DFT results

- tetragonal AgBi3Cu3 in No. 107: MACE-MPA-0 (machine-learned potential) lowest optical-branch frequency at the BZ center (negative for an imaginary mode) 14.68 1/cm
- tetragonal Bi2Hf2NiRu in No. 122: DFT-PBEsol lowest optical-branch frequency at the BZ center (negative for an imaginary mode) 66.02 1/cm
- trigonal Mo4Ti5 in No. 164: DFT-PBEsol lowest optical-branch frequency at the BZ center (negative for an imaginary mode) 100.1 1/cm
- orthorhombic BrClSn in No. 65: rev-vdW-DF2 lowest optical-branch frequency at the BZ center (negative for an imaginary mode) -26.45 1/cm
- AlB4N5 in I-4m2: GFN1-xTB (tight binding) lowest optical-branch frequency at the BZ center (negative for an imaginary mode) 217.2 1/cm
- orthorhombic Pt8TaV in No. 65: PET-OMAD-S (machine-learned potential) lowest optical-branch frequency at the BZ center (negative for an imaginary mode) 56.79 1/cm
- trigonal AuCuPd2Sn2 in No. 156: DFT-PBEsol lowest optical-branch frequency at the BZ center (negative for an imaginary mode) 41.14 1/cm
- orthorhombic As5Ga3In2 in No. 44: GFN1-xTB (tight binding) lowest optical-branch frequency at the BZ center (negative for an imaginary mode) 19.60 1/cm
- cubic CoFeGeRe in No. 216: HISS lowest optical-branch frequency at the BZ center (negative for an imaginary mode) 126.5 1/cm
- HgZnSSe in R3m: DFT-PBEsol lowest optical-branch frequency at the BZ center (negative for an imaginary mode) 32.30 1/cm
- monoclinic Ag2Au2Ga in No. 15: SevenNet-l3i5 (machine-learned potential) lowest optical-branch frequency at the BZ center (negative for an imaginary mode) 19.96 1/cm
- rhombohedral Co3Nb2Ni in No. 166: MACE-MPA-0 (machine-learned potential) lowest optical-branch frequency at the BZ center (negative for an imaginary mode) 52.43 1/cm